Relaxed structures from a DFT study of a Ga vacancy near the interface of pseudomorphic Al0.5Ga0.5N on GaN(0001)

They can include metastable forms and reference structures, such as a clean host or a free molecule. Learned potentials proposed many of the starting structures, and made any amorphous part.

A periodic cell (Al40Ga119N160, charge +3), relaxed in r2SCAN:
319
Lattice="12.7344 0 0 0 11.0283 0 0 0 25.6158" pbc="T T T"
N 0.024 1.837 0.731
N 6.389 1.801 0.729
N 9.564 1.825 0.676
N 3.21 1.873 0.725
N 1.642 4.587 0.721
N 4.803 4.584 0.706
N 8.009 4.596 0.667
N 11.176 4.592 0.729
N 6.344 7.311 0.72
N 9.561 7.345 0.723
N 0.008 7.355 0.683
N 1.614 10.115 0.739
N 4.78 10.097 0.69
N 7.959 10.085 0.731
N 11.151 10.107 0.678
N 3.216 7.322 0.77
Ga 6.407 3.659 0.888
Ga 4.77 0.896 1.312
Ga 8 0.891 1.316
Ga 11.164 0.909 1.324
Ga 0.04 3.672 1.341
Ga 9.594 3.652 1.3
Ga 1.582 6.435 1.339
Ga 7.968 6.438 1.304
Ga 11.162 6.436 1.334
Ga 0.007 9.194 1.329
Ga 3.193 9.176 1.344
Ga 6.358 9.162 1.331
Ga 9.574 9.188 1.324
Ga 1.617 0.929 1.351
Ga 3.24 3.705 1.377
Ga 4.778 6.369 1.39
N 4.773 0.905 3.28
N 7.982 0.89 3.283
N 11.161 0.932 3.289
N 1.663 0.983 3.312
N 9.575 3.65 3.272
N 0.067 3.683 3.302
N 7.939 6.421 3.272
N 11.134 6.435 3.297
N 1.541 6.458 3.295
N 3.185 9.145 3.304
N 6.328 9.099 3.303
N 0.007 9.223 3.292
N 9.561 9.194 3.287
N 3.398 3.913 3.455
N 4.668 6.129 3.458
Ga 0.026 1.845 3.942
Ga 11.217 4.604 3.935
Ga 9.575 7.384 3.936
Ga 12.711 7.391 3.944
Ga 7.956 10.022 3.936
Ga 1.605 10.134 3.937
Ga 11.153 10.128 3.939
Ga 6.377 1.489 4.027
Ga 9.579 1.816 3.951
Ga 3.25 1.904 3.975
Ga 1.604 4.667 3.977
N 4.649 4.668 3.983
Ga 8.265 4.748 4.026
Ga 6.327 7.247 3.972
Ga 3.112 7.315 3.973
Ga 4.747 10.041 3.95
N 4.674 4.653 5.569
N 6.35 1.845 5.863
N 9.538 1.841 5.885
N 3.177 1.861 5.894
N 12.721 1.852 5.887
N 1.543 4.627 5.903
N 7.94 4.604 5.862
N 11.114 4.603 5.878
N 6.339 7.349 5.891
N 3.131 7.381 5.9
N 9.521 7.358 5.878
N 12.701 7.373 5.89
N 1.576 10.132 5.883
N 4.758 10.122 5.887
N 7.934 10.114 5.877
N 11.123 10.12 5.885
Ga 6.304 3.71 6.407
Ga 1.57 0.933 6.539
Ga 11.141 0.922 6.542
Ga 3.127 3.703 6.483
Ga 12.703 3.682 6.548
Ga 11.121 6.445 6.541
Ga 4.719 6.468 6.483
Ga 3.151 9.215 6.549
Ga 6.346 9.199 6.541
Ga 9.54 9.2 6.541
Ga 12.717 9.209 6.539
Ga 4.736 0.919 6.559
Ga 7.973 0.915 6.554
Ga 9.552 3.66 6.554
Ga 1.544 6.461 6.56
Ga 7.936 6.467 6.556
N 3.175 3.7 8.424
N 6.321 3.701 8.368
N 4.75 6.427 8.426
N 1.578 0.934 8.479
N 4.76 0.929 8.477
N 7.939 0.93 8.477
N 11.126 0.929 8.48
N 9.526 3.684 8.477
N 12.712 3.686 8.485
N 1.565 6.449 8.489
N 7.939 6.441 8.475
N 11.12 6.443 8.481
N 3.168 9.203 8.485
N 6.348 9.196 8.474
N 9.53 9.2 8.48
N 12.718 9.205 8.48
Ga 9.539 1.844 9.135
Ga 12.717 1.847 9.136
Ga 3.167 1.86 9.115
Ga 6.345 1.863 9.102
Ga 1.575 4.608 9.118
Ga 4.752 4.606 9.111
Ga 7.925 4.599 9.1
Ga 11.122 4.608 9.138
Ga 3.162 7.36 9.121
Ga 6.34 7.356 9.114
Ga 9.533 7.362 9.137
Ga 12.711 7.369 9.136
Ga 1.573 10.122 9.136
Ga 4.76 10.117 9.135
Ga 7.938 10.113 9.135
Ga 11.127 10.12 9.132
N 6.351 1.855 11.049
N 7.937 4.599 11.044
N 9.539 1.846 11.071
N 12.719 1.843 11.079
N 3.174 1.854 11.056
N 1.583 4.601 11.06
N 4.761 4.601 11.052
N 11.123 4.601 11.079
N 3.172 7.357 11.066
N 6.349 7.358 11.055
N 9.531 7.357 11.077
N 12.72 7.362 11.076
N 1.577 10.117 11.079
N 4.766 10.121 11.071
N 7.941 10.116 11.075
N 11.13 10.117 11.073
Ga 1.583 0.93 11.714
Ga 4.762 0.932 11.716
Ga 7.943 0.93 11.71
Ga 11.128 0.924 11.729
Ga 3.17 3.684 11.722
Ga 6.352 3.686 11.711
Ga 9.53 3.683 11.721
Ga 12.723 3.684 11.714
Ga 1.578 6.439 11.72
Ga 4.762 6.439 11.711
Ga 7.938 6.435 11.716
Ga 11.129 6.442 11.72
Ga 3.173 9.198 11.714
Ga 6.351 9.194 11.724
Ga 9.538 9.199 11.718
Ga 12.719 9.198 11.73
N 1.618 0.944 13.659
N 4.738 0.908 13.675
N 7.979 0.944 13.656
N 11.103 0.907 13.686
N 0.024 3.701 13.659
N 3.147 3.664 13.679
N 6.389 3.7 13.655
N 9.508 3.664 13.679
N 1.554 6.42 13.68
N 7.917 6.417 13.676
N 4.799 6.454 13.656
N 11.165 6.457 13.663
N 3.208 9.212 13.659
N 6.328 9.175 13.681
N 9.573 9.213 13.663
N 12.696 9.178 13.686
Al 3.179 1.844 14.27
Ga 6.36 1.845 14.284
Al 9.541 1.843 14.27
Ga 12.729 1.844 14.283
Al 1.585 4.601 14.27
Ga 4.769 4.601 14.285
Al 7.95 4.6 14.271
Ga 11.135 4.6 14.283
Ga 3.178 7.357 14.283
Al 6.359 7.355 14.27
Ga 9.542 7.357 14.283
Al 12.728 7.357 14.27
Ga 1.587 10.116 14.283
Al 4.769 10.115 14.267
Ga 7.952 10.116 14.283
Al 11.135 10.114 14.273
N 3.15 1.822 16.166
N 9.514 1.822 16.166
N 0.028 1.857 16.239
N 6.394 1.859 16.242
N 1.558 4.578 16.165
N 4.803 4.614 16.242
N 7.922 4.578 16.166
N 11.169 4.613 16.241
N 6.331 7.334 16.165
N 12.7 7.335 16.165
N 3.212 7.371 16.24
N 9.576 7.371 16.241
N 1.62 10.129 16.24
N 4.74 10.094 16.163
N 7.985 10.13 16.241
N 11.107 10.092 16.167
Al 1.595 0.923 16.803
Ga 4.766 0.916 16.81
Al 7.96 0.924 16.806
Ga 11.133 0.917 16.807
Al 0.003 3.68 16.803
Ga 3.174 3.674 16.81
Al 6.37 3.681 16.809
Ga 9.54 3.674 16.809
Ga 1.582 6.431 16.807
Al 4.777 6.437 16.806
Ga 7.948 6.43 16.81
Al 11.145 6.438 16.803
Al 3.186 9.195 16.803
Ga 6.356 9.188 16.806
Al 9.553 9.195 16.803
Ga 12.725 9.188 16.808
N 1.63 0.939 18.702
N 7.995 0.939 18.707
N 0.039 3.696 18.701
N 6.405 3.695 18.711
N 4.811 6.451 18.707
N 11.181 6.454 18.702
N 3.221 9.21 18.703
N 9.588 9.21 18.702
N 4.747 0.899 18.778
N 11.115 0.901 18.772
N 3.156 3.658 18.777
N 9.521 3.658 18.777
N 1.563 6.415 18.771
N 7.929 6.413 18.776
N 6.336 9.171 18.772
N 12.707 9.172 18.773
Ga 0.012 1.843 19.333
Al 3.181 1.834 19.332
Ga 6.377 1.841 19.337
Al 9.552 1.834 19.33
Al 1.59 4.594 19.332
Ga 4.786 4.598 19.337
Al 7.959 4.592 19.339
Ga 11.157 4.6 19.329
Al 6.366 7.35 19.331
Al 0.001 7.35 19.334
Ga 3.19 7.357 19.331
Ga 9.563 7.356 19.329
Ga 1.602 10.114 19.334
Al 4.773 10.104 19.335
Ga 7.968 10.11 19.329
Al 11.143 10.106 19.331
N 3.154 1.814 21.235
N 9.526 1.812 21.232
N 1.565 4.575 21.234
N 7.932 4.572 21.25
N 6.338 7.331 21.233
N 12.71 7.329 21.236
N 4.745 10.082 21.24
N 11.116 10.086 21.232
N 0.043 1.855 21.307
N 6.405 1.851 21.323
N 4.817 4.609 21.322
N 11.188 4.611 21.303
N 3.219 7.368 21.305
N 9.591 7.367 21.303
N 1.632 10.126 21.308
N 7.996 10.119 21.304
Al 7.979 0.91 21.849
Ga 3.174 3.665 21.846
Ga 9.565 3.665 21.843
Ga 7.959 6.437 21.848
Al 1.604 0.918 21.867
Ga 4.764 0.905 21.851
Ga 11.149 0.91 21.852
Al 0.018 3.676 21.863
Al 6.382 3.674 21.864
Ga 1.592 6.426 21.864
Al 4.783 6.441 21.851
Al 11.158 6.433 21.858
Ga 0.001 9.184 21.857
Al 3.19 9.186 21.867
Ga 6.365 9.181 21.859
Al 9.566 9.19 21.856
N 1.648 0.94 23.778
N 4.74 0.887 23.839
N 8.017 0.92 23.762
N 11.127 0.896 23.826
N 9.547 3.648 23.822
N 0.06 3.695 23.775
N 3.155 3.651 23.828
N 6.421 3.687 23.813
N 1.573 6.407 23.847
N 7.933 6.421 23.831
N 4.816 6.457 23.763
N 11.193 6.45 23.765
N 3.225 9.197 23.779
N 6.339 9.157 23.841
N 9.601 9.208 23.764
N 12.715 9.169 23.83
Ga 6.386 1.782 24.317
Ga 4.756 4.612 24.312
Al 8.014 4.609 24.331
Ga 0.02 1.836 24.381
Al 3.189 1.843 24.405
Al 9.573 1.826 24.377
Al 1.607 4.59 24.408
Ga 11.177 4.597 24.374
Ga 3.196 7.348 24.399
Al 6.364 7.34 24.399
Al 0.01 7.353 24.39
Ga 9.576 7.356 24.37
Ga 1.605 10.11 24.386
Al 4.776 10.09 24.393
Ga 7.976 10.088 24.375
Al 11.156 10.106 24.384

A periodic cell (Al40Ga119N160, charge +3), relaxed in r2SCAN:
319
Lattice="12.7344 0 0 0 11.0283 0 0 0 25.6158" pbc="T T T"
N 0.023 1.836 0.729
N 6.404 1.819 0.735
N 9.57 1.818 0.672
N 3.21 1.878 0.733
N 1.63 4.599 0.717
N 7.99 4.573 0.685
N 11.173 4.592 0.723
N 6.337 7.313 0.731
N 9.546 7.336 0.729
N 12.732 7.358 0.681
N 1.611 10.12 0.739
N 4.784 10.112 0.696
N 7.96 10.079 0.73
N 11.143 10.099 0.679
N 4.863 4.551 0.755
N 3.204 7.335 0.77
Ga 1.616 0.937 1.34
Ga 4.797 0.919 1.322
Ga 8.002 0.887 1.327
Ga 11.158 0.904 1.318
Ga 9.589 3.648 1.31
Ga 0.023 3.671 1.325
Ga 3.24 3.725 1.292
Ga 1.569 6.447 1.321
Ga 4.764 6.362 1.313
Ga 7.959 6.408 1.317
Ga 11.147 6.432 1.328
Ga 0 9.198 1.321
Ga 3.201 9.199 1.331
Ga 6.36 9.168 1.327
Ga 9.563 9.175 1.335
Ga 6.457 3.631 1.357
N 7.982 0.885 3.288
N 11.17 0.91 3.285
N 1.66 1 3.307
N 4.831 0.988 3.293
N 9.565 3.645 3.275
N 0.023 3.681 3.291
N 7.895 6.34 3.286
N 11.122 6.432 3.291
N 1.538 6.476 3.291
N 6.325 9.112 3.299
N 0.007 9.223 3.289
N 3.204 9.213 3.299
N 9.538 9.158 3.298
N 3.399 4.001 3.451
N 4.599 6.095 3.454
Ga 6.455 1.944 3.847
Ga 7.889 4.457 3.843
Ga 0.009 1.843 3.933
Ga 9.577 1.81 3.915
Ga 11.123 4.598 3.918
Ga 9.517 7.316 3.922
Ga 12.671 7.399 3.935
Ga 4.799 10.134 3.939
Ga 7.948 10.075 3.919
Ga 11.129 10.106 3.928
Ga 1.591 10.155 3.926
Ga 3.262 1.851 3.979
Ga 1.476 4.696 3.971
Ga 6.384 7.29 3.974
Ga 3.045 7.43 3.966
N 4.228 4.917 4.101
N 4.467 4.778 5.393
N 6.36 1.854 5.827
N 7.931 4.591 5.823
N 9.545 1.836 5.87
N 12.724 1.849 5.882
N 3.184 1.853 5.89
N 1.535 4.631 5.886
N 11.124 4.606 5.87
N 9.52 7.342 5.872
N 3.127 7.399 5.882
N 6.351 7.352 5.886
N 12.703 7.372 5.882
N 1.576 10.134 5.875
N 4.769 10.131 5.881
N 7.942 10.099 5.87
N 11.124 10.111 5.879
Ga 1.565 0.927 6.538
Ga 4.782 0.931 6.531
Ga 7.978 0.892 6.511
Ga 11.135 0.914 6.529
Ga 3.08 3.663 6.485
Ga 9.567 3.667 6.511
Ga 12.687 3.673 6.542
Ga 7.95 6.426 6.525
Ga 11.118 6.442 6.531
Ga 4.734 6.536 6.485
Ga 3.162 9.246 6.541
Ga 6.358 9.21 6.534
Ga 9.541 9.183 6.524
Ga 12.715 9.209 6.532
Ga 6.572 3.554 6.588
Ga 1.541 6.469 6.556
N 3.188 3.698 8.407
N 4.757 6.419 8.408
N 1.588 0.931 8.475
N 4.773 0.927 8.463
N 7.945 0.923 8.457
N 11.134 0.925 8.471
N 6.351 3.682 8.455
N 9.535 3.681 8.455
N 12.723 3.681 8.477
N 1.575 6.445 8.479
N 7.947 6.429 8.46
N 11.129 6.438 8.474
N 3.176 9.2 8.475
N 6.354 9.189 8.469
N 9.539 9.192 8.47
N 12.727 9.201 8.474
Ga 3.181 1.848 9.11
Ga 6.359 1.82 9.139
Ga 9.544 1.841 9.119
Ga 12.722 1.841 9.132
Ga 1.579 4.607 9.116
Ga 4.756 4.605 9.113
Ga 7.968 4.611 9.135
Ga 11.129 4.603 9.128
Ga 3.167 7.36 9.118
Ga 6.359 7.351 9.107
Ga 9.54 7.358 9.126
Ga 12.715 7.367 9.132
Ga 1.579 10.118 9.134
Ga 4.769 10.113 9.127
Ga 7.951 10.108 9.124
Ga 11.132 10.115 9.124
N 3.184 1.85 11.049
N 4.769 4.597 11.047
N 6.358 7.351 11.047
N 6.361 1.842 11.069
N 9.546 1.842 11.06
N 12.727 1.84 11.072
N 1.594 4.597 11.053
N 7.954 4.597 11.063
N 11.133 4.596 11.07
N 3.181 7.352 11.058
N 9.539 7.352 11.069
N 12.73 7.357 11.069
N 1.585 10.112 11.074
N 4.772 10.116 11.064
N 7.949 10.111 11.067
N 11.138 10.113 11.066
Ga 1.59 0.926 11.711
Ga 4.766 0.922 11.724
Ga 7.959 0.92 11.716
Ga 11.135 0.919 11.724
Ga 3.178 3.679 11.722
Ga 6.362 3.681 11.714
Ga 9.546 3.674 11.727
Ga 12.731 3.68 11.711
Ga 1.586 6.435 11.719
Ga 4.771 6.436 11.711
Ga 7.949 6.437 11.723
Ga 11.136 6.437 11.716
Ga 3.18 9.194 11.712
Ga 6.359 9.19 11.719
Ga 9.547 9.193 11.714
Ga 12.726 9.194 11.728
N 1.625 0.94 13.655
N 4.743 0.903 13.677
N 7.989 0.938 13.657
N 11.11 0.903 13.681
N 0.032 3.697 13.654
N 3.154 3.66 13.675
N 6.396 3.696 13.653
N 9.518 3.659 13.681
N 1.561 6.416 13.675
N 7.924 6.416 13.677
N 4.806 6.45 13.652
N 11.172 6.452 13.658
N 3.215 9.208 13.655
N 6.334 9.171 13.675
N 9.58 9.209 13.657
N 12.703 9.174 13.682
Ga 0.002 1.84 14.283
Al 3.184 1.84 14.273
Ga 6.368 1.84 14.286
Al 9.551 1.838 14.273
Al 1.592 4.597 14.271
Ga 4.776 4.597 14.287
Al 7.958 4.596 14.272
Ga 11.144 4.597 14.285
Al 0 7.353 14.271
Ga 3.184 7.353 14.285
Al 6.365 7.352 14.272
Ga 9.551 7.354 14.285
Ga 1.594 10.112 14.284
Al 4.775 10.109 14.27
Ga 7.959 10.109 14.284
Al 11.142 10.11 14.273
N 3.154 1.819 16.165
N 9.52 1.818 16.165
N 0.034 1.854 16.238
N 6.399 1.854 16.239
N 1.563 4.575 16.163
N 4.808 4.612 16.241
N 7.928 4.575 16.164
N 11.176 4.611 16.239
N 6.335 7.332 16.164
N 12.706 7.332 16.164
N 3.216 7.368 16.239
N 9.582 7.367 16.239
N 1.626 10.126 16.239
N 4.745 10.089 16.163
N 7.99 10.124 16.239
N 11.112 10.089 16.165
Al 1.6 0.921 16.808
Ga 4.77 0.912 16.813
Al 7.967 0.919 16.807
Ga 11.139 0.913 16.811
Al 0.009 3.678 16.807
Ga 3.179 3.671 16.814
Al 6.375 3.677 16.809
Ga 9.546 3.67 16.811
Ga 1.587 6.427 16.813
Al 4.783 6.435 16.81
Ga 7.953 6.427 16.811
Al 11.151 6.435 16.807
Al 3.192 9.192 16.809
Ga 6.361 9.184 16.813
Al 9.558 9.191 16.807
Ga 12.73 9.184 16.811
N 1.635 0.937 18.705
N 8 0.935 18.703
N 0.044 3.694 18.704
N 6.408 3.693 18.706
N 4.816 6.45 18.707
N 11.184 6.451 18.704
N 3.225 9.207 18.707
N 9.591 9.207 18.703
N 4.75 0.896 18.776
N 11.119 0.898 18.773
N 3.159 3.655 18.777
N 9.526 3.655 18.773
N 1.568 6.412 18.776
N 7.932 6.412 18.773
N 6.34 9.168 18.776
N 12.711 9.169 18.774
Ga 0.016 1.84 19.338
Al 3.187 1.833 19.34
Ga 6.381 1.837 19.336
Al 9.554 1.832 19.335
Al 1.596 4.59 19.34
Ga 4.79 4.596 19.339
Al 7.963 4.59 19.336
Ga 11.159 4.596 19.335
Al 0.003 7.347 19.338
Al 6.369 7.346 19.34
Ga 3.197 7.354 19.34
Ga 9.564 7.353 19.335
Ga 1.607 10.112 19.339
Al 4.777 10.103 19.342
Ga 7.972 10.108 19.336
Al 11.145 10.103 19.335
N 3.161 1.816 21.243
N 9.526 1.811 21.234
N 1.571 4.572 21.243
N 7.936 4.571 21.236
N 6.338 7.325 21.242
N 12.71 7.328 21.239
N 4.749 10.085 21.246
N 11.117 10.083 21.234
N 6.409 1.848 21.308
N 0.045 1.852 21.31
N 4.819 4.608 21.314
N 11.188 4.608 21.307
N 3.225 7.365 21.316
N 9.589 7.363 21.307
N 1.635 10.125 21.312
N 7.997 10.118 21.308
Al 1.61 0.919 21.87
Ga 4.777 0.91 21.866
Al 7.975 0.912 21.86
Ga 11.147 0.908 21.855
Al 0.018 3.675 21.866
Ga 3.188 3.668 21.863
Al 6.388 3.67 21.855
Ga 9.557 3.665 21.855
Ga 1.592 6.426 21.865
Al 4.788 6.43 21.868
Ga 7.959 6.423 21.863
Al 11.156 6.431 21.861
Ga 0.002 9.184 21.859
Al 3.197 9.188 21.871
Ga 6.368 9.177 21.866
Al 9.564 9.186 21.861
N 1.652 0.942 23.782
N 4.753 0.898 23.849
N 8.01 0.925 23.768
N 11.127 0.893 23.826
N 9.536 3.647 23.828
N 0.059 3.695 23.776
N 6.428 3.682 23.765
N 1.569 6.411 23.848
N 4.818 6.438 23.787
N 7.927 6.404 23.844
N 11.187 6.45 23.767
N 3.231 9.202 23.784
N 6.339 9.154 23.846
N 9.597 9.202 23.766
N 12.714 9.17 23.832
N 3.173 3.659 23.853
Ga 0.018 1.835 24.377
Al 3.199 1.842 24.404
Ga 6.396 1.828 24.371
Al 9.568 1.825 24.381
Al 1.608 4.594 24.396
Ga 4.819 4.577 24.359
Al 7.979 4.581 24.38
Ga 11.164 4.594 24.371
Ga 3.197 7.348 24.386
Al 6.368 7.337 24.403
Ga 9.563 7.348 24.376
Al 0.002 7.353 24.387
Ga 1.605 10.112 24.383
Al 4.785 10.103 24.396
Ga 7.975 10.096 24.378
Al 11.149 10.102 24.386

A periodic cell (Al40Ga119N160, charge +3), relaxed in r2SCAN:
319
Lattice="12.7344 0 0 0 11.0283 0 0 0 25.6158" pbc="T T T"
N 3.147 1.815 0.686
N 9.526 1.834 0.684
N 12.714 1.821 0.717
N 1.554 4.575 0.684
N 7.915 4.599 0.717
N 11.116 4.592 0.723
N 0.005 7.334 0.684
N 6.347 7.333 0.721
N 9.554 7.361 0.725
N 1.593 10.078 0.73
N 4.762 10.113 0.696
N 7.942 10.122 0.74
N 11.137 10.099 0.679
N 6.339 1.883 0.784
N 4.693 4.553 0.751
N 3.213 7.315 0.782
Ga 1.557 0.886 1.328
Ga 4.744 0.92 1.323
Ga 7.942 0.938 1.341
Ga 11.116 0.904 1.318
Ga 3.095 3.626 1.325
Ga 6.309 3.732 1.313
Ga 9.526 3.666 1.312
Ga 12.695 3.654 1.324
Ga 1.581 6.409 1.32
Ga 4.795 6.364 1.313
Ga 7.971 6.447 1.32
Ga 11.146 6.432 1.329
Ga 3.189 9.174 1.341
Ga 6.348 9.195 1.318
Ga 9.549 9.204 1.333
Ga 12.72 9.17 1.323
N 1.571 0.885 3.288
N 11.109 0.91 3.285
N 4.711 0.989 3.293
N 7.894 0.998 3.309
N 12.719 3.648 3.283
N 9.527 3.679 3.283
N 1.647 6.338 3.288
N 11.165 6.431 3.291
N 8.006 6.476 3.29
N 3.221 9.117 3.308
N 0.01 9.155 3.291
N 6.342 9.212 3.291
N 9.542 9.225 3.296
N 6.15 4.002 3.452
N 4.954 6.097 3.451
Ga 1.661 4.457 3.848
Ga 9.539 1.843 3.937
Ga 12.706 1.809 3.912
Ga 3.092 1.952 3.851
Ga 11.159 4.597 3.918
Ga 0.03 7.316 3.927
Ga 9.611 7.398 3.931
Ga 1.598 10.076 3.92
Ga 4.749 10.135 3.939
Ga 11.155 10.106 3.928
Ga 7.957 10.154 3.926
Ga 6.287 1.847 3.974
Ga 8.076 4.696 3.969
Ga 3.16 7.291 3.971
Ga 6.504 7.434 3.97
N 5.327 4.921 4.1
N 5.085 4.782 5.39
N 3.186 1.853 5.83
N 1.615 4.592 5.827
N 0.002 1.836 5.869
N 9.557 1.849 5.884
N 6.363 1.853 5.887
N 8.012 4.63 5.884
N 11.156 4.606 5.87
N 0.027 7.342 5.875
N 3.196 7.352 5.884
N 6.42 7.4 5.884
N 9.579 7.371 5.88
N 1.604 10.098 5.871
N 4.779 10.131 5.882
N 7.971 10.134 5.875
N 11.158 10.111 5.879
Ga 1.568 0.891 6.511
Ga 4.766 0.931 6.531
Ga 7.981 0.927 6.537
Ga 11.147 0.914 6.529
Ga 6.468 3.662 6.485
Ga 9.595 3.673 6.542
Ga 12.714 3.666 6.512
Ga 1.597 6.426 6.527
Ga 11.162 6.442 6.532
Ga 4.813 6.537 6.484
Ga 0.006 9.183 6.525
Ga 3.189 9.21 6.535
Ga 6.385 9.247 6.542
Ga 9.566 9.208 6.532
Ga 2.97 3.551 6.592
Ga 8.007 6.468 6.555
N 6.359 3.698 8.409
N 4.789 6.418 8.408
N 1.601 0.923 8.458
N 4.774 0.927 8.464
N 7.959 0.931 8.474
N 11.148 0.924 8.471
N 0.011 3.68 8.459
N 3.195 3.682 8.455
N 9.558 3.682 8.475
N 1.601 6.43 8.462
N 7.972 6.445 8.479
N 11.151 6.438 8.475
N 0.007 9.192 8.468
N 3.193 9.189 8.471
N 6.371 9.2 8.473
N 9.554 9.2 8.476
Ga 0.003 1.839 9.122
Ga 3.189 1.82 9.137
Ga 6.366 1.846 9.112
Ga 9.559 1.842 9.129
Ga 1.58 4.611 9.136
Ga 4.789 4.605 9.112
Ga 7.97 4.607 9.116
Ga 11.149 4.602 9.129
Ga 3.189 7.35 9.11
Ga 0.007 7.36 9.124
Ga 6.38 7.361 9.115
Ga 9.566 7.365 9.134
Ga 1.594 10.107 9.125
Ga 4.781 10.113 9.128
Ga 7.966 10.118 9.133
Ga 11.151 10.115 9.125
N 4.774 4.597 11.047
N 0.001 1.839 11.066
N 3.186 1.844 11.064
N 6.364 1.847 11.055
N 9.554 1.842 11.067
N 1.598 4.597 11.064
N 7.957 4.597 11.053
N 11.144 4.596 11.07
N 3.189 7.349 11.053
N 0.008 7.355 11.064
N 6.366 7.354 11.052
N 9.552 7.354 11.075
N 1.593 10.111 11.067
N 4.779 10.116 11.064
N 7.957 10.112 11.074
N 11.148 10.113 11.066
Ga 1.591 0.92 11.716
Ga 4.778 0.922 11.724
Ga 7.96 0.926 11.711
Ga 11.142 0.919 11.725
Ga 0.001 3.676 11.717
Ga 3.185 3.678 11.725
Ga 6.369 3.681 11.712
Ga 9.549 3.678 11.722
Ga 1.595 6.437 11.723
Ga 4.779 6.436 11.711
Ga 7.958 6.435 11.719
Ga 11.148 6.437 11.716
Ga 0 9.191 11.725
Ga 3.187 9.192 11.709
Ga 6.366 9.191 11.723
Ga 9.555 9.196 11.717
N 1.623 0.938 13.657
N 4.743 0.903 13.678
N 7.986 0.94 13.655
N 11.11 0.903 13.681
N 0.031 3.695 13.658
N 3.153 3.66 13.677
N 6.395 3.696 13.652
N 9.516 3.661 13.678
N 1.562 6.416 13.678
N 7.925 6.416 13.675
N 4.806 6.45 13.652
N 11.173 6.452 13.658
N 3.214 9.207 13.652
N 6.334 9.171 13.678
N 9.58 9.21 13.659
N 12.703 9.173 13.681
Ga -0.001 1.839 14.287
Al 3.182 1.838 14.273
Ga 6.366 1.841 14.286
Al 9.548 1.839 14.27
Al 1.591 4.596 14.272
Ga 4.775 4.597 14.287
Al 7.956 4.597 14.271
Ga 11.141 4.597 14.285
Al -0.001 7.353 14.272
Ga 3.185 7.353 14.285
Al 6.365 7.352 14.271
Ga 9.55 7.354 14.284
Ga 1.592 10.109 14.285
Al 4.774 10.109 14.27
Ga 7.957 10.112 14.284
Al 11.141 10.11 14.273
N 3.147 1.818 16.165
N 9.511 1.818 16.163
N 0.025 1.854 16.24
N 6.391 1.855 16.24
N 1.555 4.575 16.164
N 4.8 4.612 16.241
N 7.919 4.575 16.164
N 11.166 4.611 16.239
N 6.329 7.332 16.164
N 12.698 7.331 16.164
N 3.21 7.368 16.239
N 9.574 7.368 16.239
N 1.618 10.124 16.239
N 4.738 10.089 16.163
N 7.982 10.126 16.239
N 11.105 10.089 16.165
Al 1.591 0.919 16.807
Ga 4.762 0.912 16.813
Al 7.957 0.921 16.808
Ga 11.128 0.913 16.811
Ga 3.17 3.67 16.813
Al 6.366 3.678 16.809
Ga 9.536 3.67 16.811
Al 12.733 3.677 16.807
Ga 1.579 6.428 16.812
Al 4.775 6.435 16.81
Ga 7.945 6.427 16.813
Al 11.142 6.435 16.807
Al 3.184 9.191 16.808
Ga 6.354 9.184 16.813
Al 9.549 9.192 16.807
Ga 12.722 9.184 16.811
N 1.619 0.935 18.704
N 7.984 0.937 18.705
N 0.026 3.694 18.703
N 6.393 3.694 18.707
N 4.803 6.45 18.707
N 11.169 6.451 18.704
N 3.212 9.207 18.706
N 9.576 9.208 18.704
N 4.736 0.896 18.776
N 11.1 0.898 18.773
N 3.144 3.654 18.777
N 9.508 3.655 18.774
N 1.554 6.412 18.774
N 7.918 6.412 18.776
N 6.327 9.168 18.777
N 12.695 9.168 18.773
Al 3.171 1.83 19.337
Ga 6.365 1.84 19.339
Al 9.536 1.833 19.338
Ga 12.732 1.838 19.334
Al 1.577 4.59 19.336
Ga 4.774 4.596 19.339
Al 7.945 4.59 19.34
Ga 11.139 4.596 19.335
Al 6.355 7.347 19.341
Al 12.723 7.346 19.336
Ga 3.184 7.353 19.339
Ga 9.549 7.354 19.337
Ga 1.592 10.108 19.337
Al 4.763 10.103 19.342
Ga 7.957 10.111 19.339
Al 11.13 10.103 19.335
N 3.137 1.809 21.239
N 9.5 1.814 21.239
N 1.543 4.571 21.237
N 7.909 4.572 21.243
N 6.321 7.327 21.245
N 12.691 7.325 21.236
N 4.73 10.084 21.246
N 11.097 10.083 21.234
N 0.019 1.85 21.304
N 6.385 1.855 21.313
N 4.793 4.608 21.315
N 11.159 4.608 21.306
N 3.207 7.364 21.312
N 9.57 7.367 21.309
N 1.615 10.118 21.308
N 7.977 10.126 21.312
Al 1.582 0.911 21.86
Ga 4.757 0.91 21.865
Al 7.947 0.919 21.869
Ga 11.12 0.908 21.856
Ga 3.158 3.662 21.85
Al 6.358 3.675 21.867
Ga 9.528 3.668 21.862
Al 12.722 3.672 21.858
Ga 1.575 6.424 21.861
Al 4.769 6.43 21.868
Ga 7.941 6.426 21.865
Al 11.136 6.431 21.861
Al 3.178 9.184 21.869
Ga 6.349 9.181 21.868
Al 9.543 9.191 21.863
Ga 12.715 9.179 21.858
N 1.611 0.924 23.767
N 4.73 0.897 23.848
N 7.969 0.942 23.781
N 11.088 0.893 23.827
N 3.123 3.641 23.829
N 0.016 3.688 23.765
N 6.38 3.698 23.786
N 9.492 3.655 23.839
N 1.556 6.405 23.843
N 4.802 6.438 23.787
N 7.913 6.411 23.847
N 11.17 6.449 23.767
N 3.212 9.195 23.782
N 6.321 9.161 23.848
N 9.572 9.211 23.769
N 12.689 9.161 23.83
Al 3.157 1.823 24.381
Ga 6.354 1.846 24.393
Al 9.533 1.833 24.389
Ga 12.719 1.829 24.369
Al 1.566 4.581 24.378
Ga 4.74 4.578 24.357
Al 7.939 4.594 24.396
Ga 11.129 4.594 24.372
Ga 3.184 7.342 24.391
Al 6.355 7.344 24.399
Al 12.724 7.344 24.388
Ga 9.552 7.357 24.374
Ga 1.583 10.096 24.378
Al 4.762 10.103 24.396
Ga 7.952 10.111 24.383
Al 11.13 10.103 24.386
